First-principles data

At the r2SCAN level, orthorhombic Ga4PAsSb2 (space group Pmm2) (uniaxial strain ε = -0.75% along [010]) shows a cell volume per atom of 24.9 Å^3/atom. According to MS0, tetragonal AlB4P4Sb (space group I-4) has a conduction-band effective mass of 0.34 m₀. According to MS1, cubic TiMo2Ir (space group F-43m) (at the lattice parameters of TiMo2Al) has a density of electronic states g(E) within roughly 0.2 eV on either side of the Fermi level of 0.779 states/eV per atom and an average band velocity magnitude at E_F of 3.378 10⁵ m/s. At the r2SCAN level, orthorhombic Cd3HgS3Se (space group Amm2) shows a harmonic average of the effective mass of holes over crystal directions of 0.276 m₀. According to PBEsol, cubic strontium hexafluorogermanate (SrGeF6) (space group Fm-3m) (-1.2% biaxial strain parallel to (111)) has a lowest optical-branch frequency at the BZ center (negative for an imaginary mode) of -33.45 cm-1, a mean high-frequency relative permittivity of 1.879, a n_avg (long-wavelength limit, mean over directions) of 1.371 and a Δn (n_e − n_o) of 0.005. According to PET-OMAD-S (machine-learned potential), tetragonal Nb3W5 (space group I-4m2) has a formation energy from the elements of -0.04 eV per atom. According to r2SCAN, tetragonal Sn3Si11 (space group I-4m2) has a cell volume per atom of 22.9 Å^3/atom. At the PBEsol level, orthorhombic SbInO3 (space group Pna21) shows a lowest optical-branch frequency at the BZ center (negative for an imaginary mode) of 69.02 cm-1, a mean high-frequency relative permittivity of 5.936 and a n_avg (long-wavelength limit, mean over directions) of 2.436. According to PBEsol, tetragonal MoCo (space group P4/mmm) (+2% (001) biaxial strain, out-of-plane dimension fixed) has a lowest optical-branch frequency at the BZ center (negative for an imaginary mode) of 166.3 cm-1. At the PBEsol level, monoclinic La3YSb2Se2 (space group Pm) shows a B_0 of 68 GPa. At the HSE12 level, trigonal SrCa2O3 (space group P-3m1) shows a theoretical smallest valence-to-conduction band gap at the same k-point of 5.804 eV. At the HSE06 level, trigonal LaY2NC2 (space group P-3m1) (-2% biaxial strain parallel to (0001)) shows a density of electronic states g(E) within roughly 0.2 eV on either side of the Fermi level of 0.815 states/eV per atom, an E(ε) − E(0) of 10.72 meV per atom and a mean in-plane stress σ_∥ (positive = tensile) of -5.059 GPa. At the r2SCAN level, cubic Ti6PdPt (space group Pm-3) (+2.25% (110) biaxial strain, out-of-plane dimension fixed) shows a lowest optical-branch frequency at the BZ center (negative for an imaginary mode) of 114.0 cm-1. At the r2SCAN level, LiNbO3-type magnesium metatitanate shows a theoretical bandgap energy of 3.89 eV. As measured, MgTiO3 (geikielite, R-3) has a band gap of 3.7 eV. At the PBEsol level, hexagonal V4LiCuC2 (space group P-6m2) (at the lattice parameters of V4AuCuC2) shows a phonon-limited in-plane resistivity ρ_ab at 300 K of 76.72 μΩ cm, a phonon-limited resistivity along the c axis at 300 K of 71.20 μΩ cm, a dimensionless electron–phonon coupling λ_el-ph of 0.848 and an electronic mean free path ℓ at 300 K of 1.897 nm. According to SOGGA, tetragonal Ta2Sn (space group I4/mmm) has a lowest optical-branch frequency at the BZ center (negative for an imaginary mode) of 157.8 cm-1. According to PET-OMAD-S (machine-learned potential), tetragonal silver tetrathiophosphate (Ag3PS4) (space group I-42m) has a formation energy from the elements of -0.19 eV per atom. According to SevenNet-0 (machine-learned potential), MgY3C (space group Pm-3m) (remark: without LO-TO splitting) has a highest-frequency Γ mode without LO–TO splitting of 337 cm-1. At the HSE06 level, orthorhombic In3P2Sb (space group Imm2) (at the lattice parameters of In3P2As) shows a theoretical bandgap energy of 1.00 eV. At the PET-OMat-S (machine-learned potential) level, trigonal SrEuCu2As2 (space group P-3m1) shows a G_H of 42.22 GPa, a polycrystalline Young's modulus (Hill) of 102.2 GPa, an elastic constant C11 of 140.2 GPa, an elastic constant C12 of 36.20 GPa, an elastic constant C13 of 28.53 GPa and an elastic constant C33 of 81.95 GPa. According to PBEsol, rhombohedral BaSrTe2 (space group R3m) has a lowest optical-branch frequency at the BZ center (negative for an imaginary mode) of 75.07 cm-1, an average lattice thermal conductivity at 300 K of 3.311 W/(m K), a κ_ph(300 K) perpendicular to the c axis of 3.106 W/(m K), a κ_ph ∥ c at 300 K of 3.720 W/(m K) and an average κ_L at 300 K (isotopically pure) of 3.365 W/(m K). At the vdW-DF3-opt2 level, ScZr2N3 (space group P-3m1) shows a density of electronic states g(E) within roughly 0.2 eV on either side of the Fermi level of 0.270 states/eV per atom. At the PBEsol level, tetragonal ScRh2NiB (space group P4/mmm) (remark: without LO-TO splitting) shows a highest-frequency Γ mode without LO–TO splitting of 633 cm-1. At the PET-OMAD-S (machine-learned potential) level, cubic MgHf3N4 (space group Pm-3m) (strained +1.2% in shear between [001] and [110]) shows a lowest optical-branch frequency at the BZ center (negative for an imaginary mode) of 143.7 cm-1.